Formula & Symmetry & System & Theory & Remark & Result & experiment \\
\hline
orthorhombic Zn$_{5}$CdGeO$_{8}$ & #71 & - & DFT-r2SCAN & - & calculated direct band gap 1.207 eV & - \\
tetragonal Pd$_{2}$AuTl & #131 & - & DFT-PBEsol & - & formation energy -0.15 eV/atom & - \\
orthorhombic Ru$_{2}$Cu$_{7}$ & #71 & - & DFT-PBEsol & - & bulk elastic modulus 196 GPa & - \\
hexagonal CaAuSb & #186 & - & DFT-PBEsol & - & formation energy -0.84 eV/atom & - \\
Sc2S2Te & Immm & +1.5% biaxial strain in the (001) plane & DFT-HSE06 & - & calculated direct band gap 2.137 eV; directional harmonic mean hole mass ⟨1/m$_{h}$*⟩⁻¹ 0.298 m_0; E(ε) − E(0) 4.474 meV atom⁻¹; avg. in-plane stress (+ = tension) 1.945 GPa & - \\
FeCo2Al & P4/mmm & on the lattice of FeCo2Sn & DFT-PBEsol & - & net magnetic moment μ 1.26 μ_B/atom & unstrained FeCo2Al (Fm-3m): saturation moment per atom 1.32 μB (low temperature compared to Tc, SQUID magnetometry) \\
K2PtBr6 & P4/mnc & +2.25% biaxial strain in the (001) plane, other dimensions held & HSE06@PBE & - & calculated band-gap energy 2.41 eV & - \\
cubic BaTlO$_{3}$ & #221 & - & DFT (LDA) & - & ν$_{VRH}$ 0.300; longitudinal sound velocity v$_{l}$ (polycrystalline) 4.823 km s⁻¹; speed of sound (shear waves, polycrystal) 2.580 km s⁻¹; Debye temperature Θ$_{D}$ from the average sound velocity 347.0 K & - \\
tetragonal AgCdSbS$_{4}$ & #82 & - & DFT (LDA) & doubtful: it relaxed to a cell whose proportions differ from the given one's by over 8%; without LO-TO splitting & maximum zone-center phonon frequency (no LO-TO splitting) 346 cm-1 & - \\
trigonal ordered Fr$_{2}$KI$_{0.5}$Cl$_{2.5}$ & #164 & at a pressure of 2 GPa & DFT-r2SCAN & - & calculated direct band gap 3.862 eV & - \\
monoclinic VMo$_{2}$PtSe$_{8}$ & #10 & - & r2SCAN+rVV10 & - & net magnetic moment μ 0.11 μ_B/atom & - \\
orthorhombic BaIr$_{2}$Ga$_{5}$ & #71 & - & MACE-MPA-0 (machine-learned potential) & - & volume 21.0 Å3/atom & - \\
Cu8Ge & I4/mmm & at 10 GPa & DFT-PBEsol & - & volume 11.2 Å3/atom & - \\
Co8Li3ZnGe4 & I4/mmm & - & GAM & - & volume 11.3 Å3/atom & - \\
YGa12 & Fm-3m & - & optB86b-vdW & - & calculated band-gap energy 0.00 eV & - \\
tetragonal MnCo$_{5}$Sb & #123 & - & DFT-PBEsol & - & volume 12.1 Å3/atom & - \\
HfNiGa & P-62m & -3% biaxial strain in the (0001) plane & MVS & - & DOS within ~0.2 eV of E$_{F}$ 0.413 states/eV per atom & - \\
monoclinic ordered Na$_{0.5}$Li$_{0.5}$HS & #6 & - & SCAN & - & conduction-band effective mass 0.51 m_0 & - \\
Ru8Ag & I4/mmm & - & PBEsol+DMFT & - & max. long-lived d moment (PM state) 0.457 Bohr magnetons; largest instantaneous d-shell magnetic moment 1.649 Bohr magnetons; QP mass enhancement 1.607 & - \\
trigonal NbMo$_{5}$N$_{3}$ & #156 & - & r2SCAN+SOC & - & formation energy -0.39 eV/atom & - \\
trigonal Pd$_{2}$AuAgSn$_{4}$ & #164 & ε_[0001] = +1%, uniaxial & HSE12 & - & calculated band-gap energy 0.00 eV & - \\
monoclinic ordered C$_{2}$Te$_{0.5}$S$_{2.5}$ & #7 & at a pressure of 2 GPa & r2SCAN+D3(BJ) & - & ρ$_{calc}$ 3.068 g cm⁻³; ⟨d$_{NN}$⟩ 1.665 Å; average distance from the Te site to its first coordination shell 2.031 Å & - \\
rhombohedral ZrTeHI & #160 & - & PET-OMat-S+D3(BJ) (machine-learned potential) & - & bulk elastic modulus 44 GPa & - \\
Ta3NbO10 & Cm & at 4 GPa & vdW-DF & doubtful & conduction-band effective mass 0.46 m_0 & - \\
triclinic C$_{40}$H$_{24}$S$_{2}$ & #2 & at a pressure of 2 GPa & r2SCAN+D3(BJ) & - & directional harmonic mean hole mass ⟨1/m$_{h}$*⟩⁻¹ 0.717 m_0 & - \\
YCuSTe & P21/c & +1.5% shear strain between [010] and [100] & DFT-r2SCAN & - & directional harmonic mean hole mass ⟨1/m$_{h}$*⟩⁻¹ 0.457 m_0; E(ε) − E(0) 0.562 meV atom⁻¹; shear stress σ$_{s}$ 0.553 GPa & - \\
BaAg2CuF8 & I-4 & at 15 GPa & MS-PBEl & - & DOS within ~0.4 eV of E$_{F}$ 0.230 states/eV per atom; degree of spin polarisation around E$_{F}$ 22.03 %; maximum spin magnetic moment on a single atom 0.703 Bohr magnetons & - \\
Ba2MgN6Ge6O6 & R-3 & - & SevenNet-l3i5 (machine-learned potential) & without LO-TO splitting & maximum zone-center phonon frequency (no LO-TO splitting) 803 cm-1 & - \\
Au2CuPd7Sn2 & Cm & - & SCAN+rVV10 & - & DOS within ~0.4 eV of E$_{F}$ 0.411 states/eV per atom & - \\
monoclinic Sr$_{2}$Bi$_{2}$O$_{2}$Se$_{3}$ & #12 & at a pressure of 4 GPa & DFT-HSE06 & - & unit-cell parameter a 13.15 Å; lattice constant b 4.015 Å; unit cell dimension c 9.270 Å; ρ$_{calc}$ 6.944 g cm⁻³; ⟨d$_{NN}$⟩ 2.419 Å; shortest Sr nearest-neighbour distance 2.434 Å & - \\
rhombohedral Mg$_{7}$S$_{5}$Se$_{2}$ & #166 & ε$_{biax}$ = -2.4% in the (0001) plane, all other strains zero & DFT-HSE06 & - & ⟨d$_{NN}$⟩ 2.580 Å; shortest Se nearest-neighbour distance 2.643 Å; longest Se bond length in the first coordination shell 2.643 Å & - \\
orthorhombic CuAlTe$_{2}$ & #40 & - & DFT-PBEsol & - & formation energy -0.26 eV/atom & - \\